Formula, Space group, Case, Method, Remark, Result
tetragonal TiAu4, #87, +1% (001) biaxial strain, HSEsol, -, E_strain 0.390 meV/atom; half-trace of the in-plane stress tensor (compression negative) 0.467 GPa
rhombohedral Be2Zn3S5, #160, uniaxial strain ∥ [0001]: -1.2%, GGA-PBEsol, -, E_strain 1.229 meV/atom; longitudinal stress in uniaxial tension (+) or compression (−) -1.804 GPa
orthorhombic Ru3Ga2B2, #65, uniaxial strain ∥ [001]: +3.6%, PET-OMAD-S (machine-learned potential), -, E_strain 8.520 meV/atom; longitudinal stress in uniaxial tension (+) or compression (−) 5.136 GPa
orthorhombic Y7Ni2TeSe, #44, uniaxial strain ∥ [001]: +0.5%, MACE-MPA-0 (machine-learned potential), -, E_strain 0.124 meV/atom; longitudinal stress in uniaxial tension (+) or compression (−) 0.306 GPa
Ta5W2, C2/m, -0.5% biaxial strain in the (001) plane, EAM (force field), -, E_strain 0.833 meV/atom; half-trace of the in-plane stress tensor (compression negative) -1.541 GPa
monoclinic SnSi3O8, #5, +1.5% (001) biaxial strain, MACE-MPA-0+D3(BJ) (machine-learned potential), -, E_strain 0.742 meV/atom; half-trace of the in-plane stress tensor (compression negative) 0.522 GPa
trigonal Hf3ZrSb2As2, #164, -1.5% (10-10) biaxial strain, GGA-PBEsol, -, E_strain 5.409 meV/atom; half-trace of the in-plane stress tensor (compression negative) -2.703 GPa
CsInBiH, P3m1, +2% biaxial strain in the (0001) plane, MACE-MPA-0 (machine-learned potential), -, E_strain 3.307 meV/atom; half-trace of the in-plane stress tensor (compression negative) 0.760 GPa
tetragonal RuIrNi3Al5, #99, "+3% equibiaxial strain in (001), other strain components zero", r²SCAN, doubtful, E_strain 27.06 meV/atom
B2 IrAl, #221, +1.5% (111) biaxial strain, r²SCAN, -, E_strain 8.990 meV/atom; half-trace of the in-plane stress tensor (compression negative) 6.981 GPa
tetragonal NbCoSe2, #115, +3.6% (001) biaxial strain, rVV10, -, E_strain 19.89 meV/atom; half-trace of the in-plane stress tensor (compression negative) 3.898 GPa
monoclinic CdHgZn6Te8, #8, uniaxial strain ∥ [010]: +3%, Stillinger-Weber (force field), -, E_strain 5.052 meV/atom; longitudinal stress in uniaxial tension (+) or compression (−) 1.855 GPa
FeNi3S4, P-43m, +1% biaxial strain in the (001) plane, GGA-PBEsol, -, E_strain 1.014 meV/atom; half-trace of the in-plane stress tensor (compression negative) 1.185 GPa
tetragonal Ti3Ru2Ir, #139, +2.4% (001) biaxial strain, CHGNet 0.3.0 (machine-learned potential), -, E_strain 5.608 meV/atom; half-trace of the in-plane stress tensor (compression negative) 2.626 GPa
4H-Ge, P63/mmc, "+3% uniaxial strain along [0001], other dimensions held", r²SCAN, -, E_strain 9.477 meV/atom; longitudinal stress in uniaxial tension (+) or compression (−) 4.653 GPa
ZrMo2Se4Te2, Cm, -1.5% biaxial strain in the (010) plane, r2SCAN+rVV10, -, E_strain -0.444 meV/atom; half-trace of the in-plane stress tensor (compression negative) -0.741 GPa
tetragonal Co5Ga4Al, #123, uniaxial strain ∥ [110]: -1.5%, r2SCAN+rVV10, -, E_strain 2.253 meV/atom; longitudinal stress in uniaxial tension (+) or compression (−) -4.056 GPa
tetragonal Fe5PtCoNi3, #99, +0.8% (001) biaxial strain, MACE-MPA-0 (machine-learned potential), -, E_strain 0.706 meV/atom; half-trace of the in-plane stress tensor (compression negative) 1.144 GPa
MgPb3Se2Te2, R3m, -3% biaxial strain in the (10-10) plane, PET-OMat-S (machine-learned potential), -, E_strain 11.01 meV/atom; half-trace of the in-plane stress tensor (compression negative) -1.376 GPa
monoclinic BiAs7S12, #6, -1.6% (010) biaxial strain, PET-OMAD-S+D3(BJ) (machine-learned potential), doubtful: it relaxed to a cell whose proportions differ from the given one's by over 8%, E_strain 1.965 meV/atom; half-trace of the in-plane stress tensor (compression negative) -1.048 GPa
monoclinic dicesium uranyl tetrachloride, #12, "+4.5% equibiaxial strain in (010), other strain components zero", PET-OMat-S+D3(BJ) (machine-learned potential), -, E_strain 10.96 meV/atom; half-trace of the in-plane stress tensor (compression negative) 1.161 GPa
L10 PdHg, -, [100]–[001] shear strain: +4.5%, MACE-MPA-0 (machine-learned potential), -, E_strain 5.931 meV/atom; τ 2.339 GPa
monoclinic Au2CuSn4, #12, "+4.5% equibiaxial strain in (010), other strain components zero", GGA-PBEsol, doubtful, E_strain 39.41 meV/atom
orthorhombic C2H10N2O5, #18, +0.8% (100) biaxial strain, r2SCAN+D3(BJ), -, E_strain 0.171 meV/atom; half-trace of the in-plane stress tensor (compression negative) 0.440 GPa